{"compound": "AgCu5Sn2", "space_group": "Amm2", "method": "PBEsol", "average volume per atom [Å³ per atom]": 14.6}
{"compound": "trigonal CdZnSSe", "space_group": "No. 156", "system": "in the HgZnSSe lattice", "method": "PBE+D3(BJ)", "remark": "without LO-TO splitting", "ω_max(Γ) [cm-1]": 294}
{"compound": "orthorhombic GeSi2O6", "space_group": "No. 21", "system": "at 12 gigapascals", "method": "PBEsol", "average volume per atom [Å³ per atom]": 13.2}
{"compound": "monoclinic MgZn3O4", "space_group": "No. 6", "system": "shear strain of +2.25% between the [001] and [100] directions", "method": "PBEsol", "E_strained − E_unstrained [meV atom⁻¹]": 0.714, "shear component of the stress tensor [GPa]": 0.858}
{"compound": "rhombohedral Ta3NbCo8", "space_group": "No. 160", "system": "NM calculation", "method": "RPBE", "electronic density of states near the Fermi level (within about 0.4 eV) [states/eV per atom]": 1.495}
{"compound": "AlB5N6", "space_group": "P-62m", "system": "-4.5% uniaxial strain along [1-100]", "method": "PBE+D3(BJ)", "electron effective mass [mₑ]": 0.68}
{"compound": "MgZnSi2O6", "space_group": "R3", "method": "PBEsol", "electron effective mass [mₑ]": 0.36}
{"compound": "4H-zinc(II) sulfide", "system": "relaxed from P63mc polymorph 1", "method": "PBEsol", "theoretical E_gap [eV]": 2.12, "experiment": "band gap = 3.85 eV (4H)"}